| compound | symmetry | functional | result |
|---|---|---|---|
| KNa2VO4 | I-42m, no. 121 | HSE06 hybrid DFT | calculated direct band gap 5.55 eV |
| SrLuCuS3 | Cmcm, no. 63 | HSEsol | calculated direct band gap 2.40 eV; crystallographic density Dx 5.70 g/cm^3; energy above the convex hull of competing phases -49 meV per atom |
| TaSiTeI7 | C2/m, no. 12 | HSE06 hybrid DFT | calculated direct band gap 0.50 eV |
| BaBi2Te4 | I-42d | HSE06 hybrid DFT | calculated direct band gap 0.99 eV |